Calculated properties

Within r²SCAN, Si substituting for Al at the Σ5 (210)[001] symmetric tilt grain boundary in CsCl-type NiAl (1.36 solute atoms per nm²) is found to have a minimum Si-Ni distance of 2.31 angstrom, a minimum Si-Al distance of 2.84 angstrom, a Bader partial charge on the Si solute of 0.28 e and a segregation-induced normal expansion of the grain boundary, relative to the undecorated boundary of -0.01 angstrom.